Task: estimate the ωB97X-D3(BJ) result for the post-reactive complex for PtCl2(CO)2 + AlI3 → PtClI(CO)2 + AlClI2 (ligand exchange, gas phase) (multiplicity = 1).
Answer: Al–Cl distance (bond formed in the reaction) 2.09 Å and bond order (Mayer) of the Al–Cl bond formed on going from reactants to products 1.22